According to PBEsol+DMFT, the (001) surface of K2NiF4-type K2CoF4 in I4/mmm (13.0 Å film) has a largest paramagnetic-state d-shell local moment at long times of 2.923 Bohr magnetons and a maximum equal-time d-shell moment of 2.936 Bohr magnetons.
At the HSE06 level, the (0 0 1) face of AgBaSbSe3 in P21/m, no. 11 (9.0 Å film) shows a calculated direct band gap of 2.016 eV.
According to r2SCAN+rVV10, the Cr_W defect in MoS2Se2W in Pmn21, no. 31 (1 in 4) has a lattice parameter along the a axis of 3.224 Å, a cell parameter along the b axis of 12.91 Å, a c lattice constant of 5.574 Å, an average of the 6 shortest interatomic distances from the doping site of 2.395 Å and a volume change per atom of -1.013 %.
According to rev-vdW-DF2, In substituting for Mg in Mg2Ni3As in P63/mmc (1 in 12) (remark: doubtful: it includes the strain energy of another functional's geometry) has a substitution energy E_sub of 0.33 eV.
According to MS-PBEl, the (0 1 0) face of Ag4CuIn in Amm2, no. 38 (8.8 Å film) has a calculated E_g of 0.00 eV.
At the PBEsol level, the (11-20) surface of CoNi in P-6m2 (4.9 Å film) shows a surface energy of 2.91 J m-2.
According to r2SCAN, the (110) surface of MgTaPt2 in P4/mmm (8.1 Å film) has a calculated E_g of 0.00 eV.
At the r2SCAN level, the S_F defect in BaCuFSe in P4/nmm, no. 129 (1 in 8) shows a substitution energy E_sub of 5.28 eV.
According to vdW-DF3-opt2, AgAuGa2Mg2Zr in P2/m, no. 10 has a density of states within about 0.4 eV of the Fermi energy of 0.443 states/eV per atom.
According to PBEsol, the (1 0 1) face of Al2Co5Ti3 in P4/mmm, no. 123 (11.4 Å film) has a net spin moment of 0.18 μ_B/atom.
According to HSE06, the (100) surface of Mn3Pd7 in C2/m (20.3 Å film) (remark: not the ground state) has an E_vac − E_F of 4.26 eV.
At the PBEsol level, Ba2HoTaO6 in Fm-3m shows a largest on-site spin moment of 3.837 Bohr magnetons.
At the r2SCAN level, the (1 0 1) face of Cs2Ga3 in I4/mmm, no. 139 (11.6 Å film) shows an average nearest-neighbor distance of 3.028 Å, a geometric slab thickness excluding atomic radii of 12.37 Å and a shortest nearest-neighbor distance of 2.515 Å.
According to revTPSS, the P_N defect in anti-ReO3-type trisodium nitride (1 in 8) has a density of states within about 0.4 eV of the Fermi energy of 0.594 states/eV per atom.
At the HSE06 level, the neutral V_Cu defect in Cu6NbO8 in Fm-3m, no. 225 (30-atom cell) shows a density of states within about 0.4 eV of the Fermi energy of 0.276 states/eV per atom.
According to r2SCAN, the neutral V_Si defect in GaPtSi in F-43m, no. 216 (48-atom cell, from the pure elements) (remark: doubtful) has an E_form of 0.87 eV.